Computed values

Ti2Br5Cl in Amm2, on the lattice of Zr2Br5Cl by r2SCAN+D3(BJ) → mean distance to the nearest neighbour 2.520 Å, mean distance from the Ti site to its 8 nearest neighbours 2.693 Å
tetragonal Au₂LaSbAs in P4/nmm, #129, lattice fixed to that of LaPd₂SbAs by DFT (PBEsol) (remark: doubtful) → density of states within about 0.2 eV of the Fermi level 0.251 states/eV per atom
orthorhombic Sn₂Cu₂AuNi₃ in Amm2, #38, uniaxial strain ε = +3% along [001] by r2SCAN meta-GGA → longest distance from Cu to its first shell of neighbours 3.079 Å, mean transverse strain -1.007 %
In5Br4I in C2/m, +1.2% shear strain between [001] and [010] by WC → energy relative to the unstrained cell 0.241 meV/atom, shear stress 0.183 GPa
BaSrZr2O6 in Pmma, Pmma order with 67% unlike pairs by DFT-LDA (remark: doubtful: it includes the strain energy of another functional's geometry) → energy relative to the Imm2 order 3.549 meV/atom
monoclinic Hg₄Zn₂La₃ in C2/m, #12 by SevenNet-0 (machine-learned potential) → shear modulus (Hill average) 12.23 GPa, Young's modulus (Hill average) 33.87 GPa, Poisson's ratio (Hill average) 0.385, longitudinal speed of sound in a polycrystal 2.612 km/s, transverse speed of sound in a polycrystal 1.131 km/s, elastic Debye temperature 128.3 K
monoclinic Sn₃InZn₄La₄ in Pm, #6 by PET-OMat-S (machine-learned potential) → formation energy -0.57 eV per atom
orthorhombic PtNiNb₅Ti in Pmm2, #25, +1.5% biaxial strain parallel to (100) by HISS+SOC → density of states within about 0.2 eV of the Fermi level 0.537 states/eV per atom
NiAl3 in Pmmm, -0.8% biaxial strain in the (001) plane by PET-OMAD-S (machine-learned potential) → volume 13.7 Å³ per atom
Ba6Bi3N2 in I4/mmm, +1% uniaxial strain along [110] by PET-MAD-S 1.6 (machine-learned potential) → energy relative to the unstrained cell 0.559 meV/atom, uniaxial stress, positive in tension 0.475 GPa
trigonal Fe₅Ge in P3̄m1, #164, lattice fixed to that of Fe₅Sn by SCAN → net magnetic moment 2.23 μB per atom
C4H15B11Br6Pb in P-1 by PBEsol+D3(BJ) (remark: doubtful: it includes the strain energy of another functional's geometry) → formation energy -0.27 eV per atom
rhombohedral SnCr₆Si in R3̄, #148 by HSEsol → calculated band gap 0.00 eV
Co3PdGe4 in C2/m by r2SCAN meta-GGA → volume 13.7 Å³ per atom
orthorhombic Ru₅PdGe₃ in Amm2, #38, lattice fixed to that of PdPt₅Ge₃ by DFT (PBEsol) → density of states within about 0.2 eV of the Fermi level 1.214 states/eV per atom, spin polarisation near the Fermi level -14.60 %, largest spin moment on one atom 0.321 μB
orthorhombic Zn₂Hg₄MgTe₇ in Imm2, #44 by MACE-MPA-0 (machine-learned potential) → formation energy -0.36 eV per atom
orthorhombic In₄SiS₃ in Fmmm, #69 by DFT (PBEsol) → density of states within about 0.4 eV of the Fermi level 0.249 states/eV per atom
monoclinic TiZnGeO₅ in C2/c, #15 by AM05+U → calculated smallest direct gap 3.255 eV
cubic Cu in Fm3̄m, #225 by DFT (PBEsol) → bulk modulus 165 GPa [experimental value: bulk modulus = 140 GPa (cold-drawn)]
spinel Ni₂GeO₄, under an applied pressure of 7.5 GPa by mBEEF → largest spin moment on one atom 1.663 μB, median energy of the optical transitions 8.183 eV [experimental value: Ni2GeO4 (cubic, Fd-3m) at ambient pressure: ordered moment = 2.2 μB (for Ni, 4.2 K)]
triclinic C₁₈H₁₂AuS₁₂ in P1̄, #2 by N12 (remark: doubtful: it includes the strain energy of another functional's geometry) → formation energy 0.08 eV per atom
tetragonal SbGaO₂Se in P4mm, #99, -0.75% biaxial strain parallel to (001) by r2SCAN meta-GGA → median energy of the optical transitions 4.876 eV
cubic Laves phase W₂Hf, lattice fixed to that of TaW₂ by PET-MAD-S 1.6 (machine-learned potential) → shear modulus (Hill average) 111.1 GPa, Young's modulus (Hill average) 286.4 GPa, elastic constant C11 343.9 GPa, elastic constant C12 168.2 GPa, elastic constant C44 129.9 GPa, Poisson's ratio (Hill average) 0.289
Cs2BiSbO4 in C2 by r2SCAN meta-GGA → mean electron effective mass 0.96 electron masses